Computed values

At the r2SCAN ΔSCF on r2SCAN+rVV10 geometries level, a surface Ru atom (bonded to 6 Al and 4 Ru, and to O of the adsorbate; 0.1 Å above the adsorbate-free surface's top heavy atom) beside intact adsorbed MoOCl4 on bare RuAl(110) (coverage 1.00 per nm²) (remark: its lab check passed, but had no case like this; at best metastable, as a reacted form is lower) shows a Ru 3d5/2 chemical shift referenced to the substrate's own Ru 3d5/2 line of 0.31 eV, a Ru 3d5/2 core-level shift excluding final-state screening, relative to the same line of the substrate of 0.42 eV and a final-state component of the Ru 3d5/2 CLS (referenced to the substrate line) of -0.11 eV.